Calculated properties

Compound & Symmetry & Case & Theory & Remark & Result \\
\hline
clean Cu(110) & - & recoil ejection of Cu from the surface, kick along the outward normal to the Cu atom, which has 11 Cu-Cu bonds to the surface and lies 1.14 Å below the highest atom, 0.72 nm² cell at 0 K & PBEsol on r2SCAN geometries & the same calculation in r2SCAN missed its lab check on differences between elements' cohesive energies & unrelaxed removal energy of neutral Cu (all atoms fixed) 5.25 eV \\
otherwise H-covered Si0.5Ge0.5(001)-2×1, strained to the lattice of Si (−2.0%) & - & reaction Cl* + H* → HCl(g) (recombinative desorption) at neighbouring atoms of two dimers in one row (Ge-Cl and Ge-H), 2.36 nm² cell & HSE06-D3(BJ)//r2SCAN+rVV10 & not checked against measurements; a state with two lone dangling bonds may have a lower, spin-polarized form; one random arrangement of the alloy & reaction energy ΔE_r to the isolated products 2.48 eV; ΔE(ads. products), pre-desorption reaction energy 2.19 eV; desorption energy of the gaseous product 0.29 eV \\
protolytic elimination of CH₄ from Ga(CH₃)₃ + H₂O₂ to form Ga(CH₃)₂(OOH) in the gas phase & - & - & transition-state theory with Eckart tunneling on PBE0-D3(BJ)//ωB97X-D3(BJ) & the same calculation in ωB97M-V missed its lab check on rates & base-10 logarithm of the limiting high-pressure rate constant k_∞ in cm³ molecule⁻¹ s⁻¹ at 100 °C -17.7; base-10 logarithm of the limiting high-pressure rate constant k_∞ in cm³ molecule⁻¹ s⁻¹ at 200 °C -16.9; base-10 logarithm of the limiting high-pressure rate constant k_∞ in cm³ molecule⁻¹ s⁻¹ at 300 °C -16.3; base-10 logarithm of the limiting high-pressure rate constant k_∞ in cm³ molecule⁻¹ s⁻¹ at 400 °C -15.9 \\
nitrogen-containing [1-10] symmetric tilt boundary Σ11(332) in bcc molybdenum & - & interstitial segregant, 1.07 atoms/nm² of boundary & r2SCAN + Landauer transport & this method missed its lab check on pure metals' clean boundaries; may not be converged & Δγ_GB (specific resistance change from the clean GB) 0.019 fΩ m²; specific resistance 0.934 fΩ m²; electron reflection coefficient R (mean) 52.9 %; Landauer conductance per unit area 0.5667 ×10¹⁵ S/m² \\
GdScO₃ perovskite & - & (001)-oriented film under +1% biaxial strain, space group P21/m & r2SCAN+rVV10 & not checked against measurements; 4f levels left out & normalised weight w_O at the valence band edge 0.95; Sc contribution to the conduction band minimum 0.80; Gd contribution to the conduction band minimum 0.12; O contribution to the conduction band minimum 0.08 \\
gaseous MoO⁻ & - & quartet, anion of: molybdenum monoxide & B2GP-PLYP-D3(BJ)//ωB97X-D3(BJ) & the doublet is spin-contaminated, so the true gap may differ much; a ground state's spin is unsure & electronic energy difference E(doublet) − E(quartet) 0.23 eV \\
C14 Laves phase LuOs₂ & - & monocrystalline, zero surface specularity, mean over crystallographic orientations & r2SCAN + a Boltzmann size-effect model & not checked against measurements; its bulk resistivity comes from a calculation that missed its lab check; the mean free path is too short for Boltzmann transport to be reliable & resistivity of a 5 nm wide square wire at 295 K 120 μΩ·cm; resistivity of a 10 nm wide square wire at 295 K 106 μΩ·cm; resistivity of a 20 nm wide square wire at 295 K 99.8 μΩ·cm; resistivity of a 50 nm wide square wire at 295 K 96.1 μΩ·cm \\
the gas-phase dissociative ionization e⁻ + MoO2MeCl → MoO2Cl + CH3⁺ + 2 e⁻ & - & - & B2GP-PLYP-D3(BJ)//ωB97X-D3(BJ) & not checked against measurements & thermodynamic threshold (T = 0 K) 12.82 eV \\
gaseous CoF2(NH2) & - & name: amidodifluorocobalt & CCSD(T)//ωB97X-D3(BJ) & not checked against measurements; a structure keeps a stray imaginary mode; not a one-electron transition, so may not be a spectrum's first strong band & VDE of the anion 3.49 eV \\
second transition state in the aqueous oxidation of the Ge-Ge bond of GeH2F-GeH3 (a cluster model of germanium) by HO2⁻ & - & 3 further explicit waters, etchant at 1 mol/L, multistep oxidation; at this point: Ge-O forms, Ge-Ge breaks and O-O breaks & ωB97M-V/SMD//B3LYP-D4 & probably too high, as this functional overestimates saddles with a long O-O bond & Ge–Ge(leaving group) Wiberg bond index 0.62; q_IAO(central Ge) 0.92 e; IAO-derived partial atomic charge on the Ge being displaced 0.19 e \\
(2×1) Si(100) with one fluorine atom chemisorbed on each atom of the surface dimers & - & etch step (*Ge)(*Si)(*SiF)SiF + HF(g) → (*Si)(*SiF)SiF2 + *GeH (HF breaking the Si-Ge back bond; Ge in place of one of the site's Si neighbours), computational cell spanning 1.18 nm² in the surface plane & r2SCAN+rVV10 & - & new Si-F bond length in the product 1.59 angstrom; new Ge-H bond length in the product 1.54 angstrom \\
a-In-Ga-O (cation ratio In:Ga = 1:5) & - & Ga atom (bonded to 6 O; 3.35 Å from the defect) at interstitial H (charge +1; as a hydroxyl; nearest metals In at 2.4 Å, Ga at 2.5 Å, In at 2.6 Å, Ga at 3.0 Å and Ga at 3.4 Å) & LAK on r2SCAN geometries & such values missed their lab check; a learned potential made the glass & gallium-71 quadrupolar coupling C_Q -10.9 MHz \\
polar orthorhombic (Pca21) Hf0.5Zr0.5O2 with La on 6.25% of the cation sites and F on 3.12% of the anion sites & - & stress-free, one quasi-random Hf15Zr15La2O62F2 cell & HSE06 & not checked against measurements & Hill average of the bulk modulus, K_H 198 GPa; shear modulus (Voigt–Reuss–Hill average) 101 GPa \\
gas-phase ion-pair formation e⁻ + SnMe(OH) → SnMe⁺ + OH⁻ + e⁻ & - & - & CCSD(T)//ωB97X-D3(BJ) & not checked against measurements & thermodynamic threshold (T = 0 K) 8.97 eV \\
decomposition of adsorbed Ni(cyclo[C(CHCH₃)CHCHCHCH]) to an adsorbed nickel atom and adsorbed cyclo[C(CHCH₃)CHCHCHCH] on the silicon-terminated (111) surface of NiSi₂ & - & - & optB88-vdW//rev-vdW-DF2 & the same calculation in rev-vdW-DF2 missed its lab check; a bond is so stretched that an adsorbate may be little more than its pieces & reaction barrier measured from the adsorbed reactant 0.07 eV \\
corundum (Al₂O₃) & - & (N_O + N_O) complex, charge +1, spin 1/2, about C1 symmetry, nucleus: N with 1 N at 1.42 Å and 3 Al at 1.93 to 2.05 Å, part of the defect and with the most spin & HSE06 & - & ¹⁴N principal hyperfine coupling constant (smallest in magnitude) -8.51 MHz; ¹⁴N HFC principal value A_ii (second largest in magnitude) -9.10 MHz; principal ¹⁴N hyperfine coupling constant of largest magnitude 78.6 MHz; core-polarization contribution to the ¹⁴N isotropic hyperfine coupling constant -28.8 MHz \\
gas-phase oxidative addition Rh(MeCp) + NH3 → RhH(MeCp)(NH2) & - & - & ωB97X-D3(BJ) & - & net atomic charge of Rh in the product from Hirshfeld population analysis 0.29 e \\
SiO₂(101) (α-cristobalite, single SiOH: 4.9 nm⁻²) & - & surface O atom (bonded to Si, and to Hf of the adsorbate; 0.4 Å below the adsorbate-free surface's top heavy atom) beside the adsorbed product of the step O-HfCl3* + MeNH2 → O-HfCl2(NHMe)* + HCl (earlier: HfCl4 binds at O-H and loses Cl as HCl), adsorbed at a surface density of 0.61 × 10¹⁴ per cm² & r2SCAN on r2SCAN+rVV10 geometries & the product may have lower forms & ground-state q_Bader(O) -1.45 e; Q_Bader of O (final state, incl. core-hole charge) -0.83 e \\
Ti-site co-substituted CaTiO₃ perovskite (1 Y + 1 Nb, 8-f.u. cell) & - & relaxed to zero stress, lowest-energy configuration sampled, SG P1 & DD-PBE0 on r2SCAN+rVV10 geometries & not checked against measurements & calculated E_g 4.01 eV \\
rutile TiO₂ with 1 Ti replaced by Si in a supercell of 8 formula units & - & (110) layer locked in plane to the RuO₂ lattice, P1 space group, parent rutile cell with b ≥ a & PBEsol & not checked against measurements; for one orientation of the dopants; undoped rutile TiO2 comes out much too soft; includes local shifts around the defects & average Ti polar off-centering along a 0.015 angstrom; average Ti polar off-centering along b 0.010 angstrom; mean polar displacement Δ_Ti along c 0.073 angstrom \\
w-AlN & - & Ir_Al & r2SCAN & - & nearest-neighbor Ir-N distance (charge state -1) 2.11 angstrom; displacement of Ir from the lattice site in charge state -1 0.17 angstrom; nearest-neighbor Ir-N distance (charge state -2) 2.04 angstrom; displacement of Ir from the lattice site in charge state -2 0.50 angstrom; nearest-neighbor Ir-N distance (charge state -3) 2.09 angstrom; displacement of Ir from the lattice site in charge state -3 0.56 angstrom \\
wurtzite GaN & P6₃mc & Cr_Ga, spin magnetic moments of 3 and 4 μB in charge states 0 and -1, respectively & DD-r2SCAN + one-dimensional multiphonon theory with HSE06 coupling & such values missed their lab check badly, and real capture can be far faster & direct NMP electron capture cross section, 300 K, charge state 0 1.5e-16 cm² \\
Si-doped polar orthorhombic (Pca2_1) Hf₀.₅Zr₀.₅O₂ with Si on 6.25% of the cation sites and uncompensated vacancies on 1.56% of the O sites & - & 0 GPa, Hf₁₅Zr₁₅Si₂O₆₃ quasirandom supercell, single configuration & PBEsol & not checked against measurements; uncertain, as one strain is very soft & Hill average of the bulk modulus, K_H 192 GPa; shear modulus (Voigt–Reuss–Hill average) 75 GPa \\
amorphous InGaZnO₄ & - & Zn atom (bonded to 4 O at 1.93 to 1.96 Å), melt-quench model no. 5, without defects & r2SCAN & such values missed their lab check; a learned potential made the glass & ⁶⁷Zn NQCC (C_Q) -13.5 MHz; asymmetry η_Q of the quadrupole coupling tensor 0.57 \\
Ir(111) with one fcc-bound O atom per four top-layer Ir atoms (2×2 periodicity) & - & C atom (bonded to 3 F and C) of intact adsorbed CF3COOH, adsorbed at a surface density of 0.98 × 10¹⁴ per cm² & RPBE ΔSCF on r2SCAN+rVV10 geometries & its lab check passed, but had no case like this; at best metastable, as a reacted form is lower; a bond of the surface opens & C 1s core-level binding energy relative to E_F (calibrated against one experimental peak) 290.93 eV \\
Ca-V co-doped wurtzite AlN with 16.7% Ca and 8.33% V on the cation sites & - & 0 GPa, Al₃₆Ca₈V₄N₄₈ quasirandom supercell, single configuration & r2SCAN+rVV10 & - & mean basal-plane Born effective charge of N (⊥ c) -2.62 e; mean Z*_∥(N), parallel to c -2.73 e \\
gas-phase electron-impact dissociative ionization e + GeH₂(OH)₂ → GeH(OH)₂⁺ + H + 2e & - & - & B2GP-PLYP-D3(BJ)//ωB97X-D3(BJ) & not checked against measurements & thermodynamic threshold (T = 0 K) 10.86 eV \\
amorphous ZrO2 & - & reaction Zr-O + NH3 → Zr-NH2 + H-O of one molecule with one Zr-O bond, at one 2.04 Å bond picked as typical, with the attacked Zr bonded to 6 O, and the leaving O to 3 Zr at angles of 106° and 142° to the bond & r2SCAN+rVV10 & a learned potential made the glass; other bonds change too; the molecule splits at another bond first; the attacked bond doesn't fully break & ZPE correction to the reaction energy (from the gas-phase molecule and pristine glass) 0.12 eV \\
gas-phase oxidative addition Ru(Me-amd)2(CO) + NH3 → RuH(Me-amd)2(NH2)(CO) & - & Me-amd: N,N'-dimethylacetamidinate & ωB97X-D3(BJ) & a species has a lower, rearranged form & molar reaction entropy Δ_rS at T = 298 K and p = 1 bar -174.9 J/(mol K); zero-point energy difference (products minus reactants) 6.9 kJ mol⁻¹ \\
amorphous Ga-Zn oxide (Ga:Zn = 5:1) & - & Ga atom (neighbours O at 1.75, 1.78 and 1.82 Å; nearest metal Ga at 3.01 Å; 2.43 Å from the defect) at an O vacancy (charge +2; the missing O was bonded to 2 Ga and 2 Zn; nearest metals Ga at 2.2 Å, Ga at 2.4 Å, Zn at 2.5 Å, Zn at 2.7 Å and Ga at 3.0 Å) & LAK on r2SCAN geometries & such values missed their lab check; a learned potential made the glass; includes a lasting rearrangement of the glass & gallium-71 quadrupolar coupling C_Q 59.4 MHz; asymmetry η_Q of the quadrupole coupling tensor 0.49 \\
1L-MoS₂ after S → F exchange of 8.6 S per nm² & - & reaction S(surface) + HF(g) + 1/2 H2(g) → F(surface) + H2S(g), simulation cell with a 1.40 nm² cross-section parallel to the surface & rev-vdW-DF2//r2SCAN+rVV10 & not checked against measurements; a rebuilt layer, which a real surface needn't reach & mean energy of reaction for building up this coverage from zero 1.60 eV; coverage-averaged reaction energy, 5.7 nm⁻² → this coverage 1.26 eV \\
rearranged bare (010)-oriented beta-Ga₂O₃ surface that has adsorbed 5.1 × 10¹⁴ HCl molecules/cm² & - & removal of one surface atom as GaCl3(g), simulation cell with a 1.37 nm² cross-section parallel to the surface & r2SCAN+rVV10 & not checked against measurements; a rebuilt layer, which a real surface needn't reach; an upper bound & energy required for removal at the least strongly held site found, any ligands being taken from the surface 4.31 eV \\